Computed values

* interstitial O at the 52.2° Σ75 asymmetric GB in bcc Mo with (3 -4 0)/(2 -11 10) planes, site 135 of 142, sorted from most to least stable with an ML potential, 0.67 solute atoms nm⁻²: PBEsol + Landauer transport (remark: the same calculation in r2SCAN missed its lab check on pure metals' clean boundaries) excess specific resistance relative to the clean boundary 0.042 fΩ m², ASR (area-specific resistance) 0.948 fΩ m², mean electron reflectivity seen from the (3 -4 0) grain 53.9 %, mean electron reflectivity seen from the (2 -11 10) grain 53.2 %, specific Landauer conductance (per unit area) 0.5649 ×10¹⁵ S/m²
* Al at the Σ11 (113)[1-10] symmetric tilt grain boundary in fcc Cu, substituting for Cu, 1.18 solute atoms per nm²: PBEsol + Landauer transport (remark: the same calculation in r2SCAN missed its lab check on pure metals' clean boundaries; may not be converged) excess specific resistance relative to the clean boundary 0.0133 fΩ m², ASR (area-specific resistance) 0.0784 fΩ m², 1 − T̄ (T̄ = mean electron transmission probability) 8.18 %, specific Landauer conductance (per unit area) 1.043 ×10¹⁵ S/m²